Simulation summary

At the GGA-PBEsol level, CsSrRu4As4 in P4/mmm, #123 shows a calculated E_gap of 0.00 eV.